Simulation summary

Compound	Case	Theory	Remark	Activation energy offset from hafnium self-diffusion by vacancy hopping (migration energy difference minus vacancy binding energy) [eV]
substitutional Ru on the Hf site in amorphous Hf41Si11N48	mean of the per-site values	PBEsol on r2SCAN geometries	not checked against measurements; a learned potential made the glass; the electronic state varies in some hops; some hops differ from the host atom's; some hops don't start from their lowest state; sites were chosen for an easy hop of the host's atom	-0.20